First-principles data

The v_Al× defect in Fe5Al6 in Immm (8l site at (0, 0.28, 0.16), under Al-rich conditions) was studied in r²SCAN (remark: ends as Fe on Al's site beside a vacancy of Fe), where its unrelaxed formation energy E_f equals 2.49 eV and its total magnetic moment change ΔM equals 1.4 μB. The v_Co× defect in La3CoAg2 in Cmmm (Co-rich) was studied in r²SCAN (remark: Another defect let the crystal relax to a form that is 34 meV per atom lower, so the crystal is unstable at 0 K, and these numbers are for the undistorted form), where its unrelaxed formation energy E_f equals -0.22 eV and its total magnetic moment change ΔM equals 0.0 μB. The v_Co× defect in WCo3 in P-6m2 (Wyckoff site 2h, x = 1/3, y = 2/3, z = 0.27, Co-rich growth) was studied in r²SCAN (remark: ends as W on Co's site beside a vacancy of W), where its unrelaxed formation energy E_f equals 1.86 eV and its total magnetic moment change ΔM equals 3.1 μB. Within r²SCAN, the v_O× defect in fresnoite (Ba2TiSi2O8) (Wyckoff 4c, x = 0.37, y = 0.87, z = 0.79, oxygen-rich) is found to have an unrelaxed formation energy E_f of 6.03 eV and a total magnetic moment change ΔM of 0.0 μB.